At the the study of a defect (r²SCAN, along one configuration coordinate) level, a substitutional C impurity at the N site (CN) in lithium magnesium niobium nitride Li5MgNbN4 in Pmmn shows a width of the acceptor-related luminescence band at room temperature of 0.52 eV and a defect Huang-Rhys factor S of 8.0.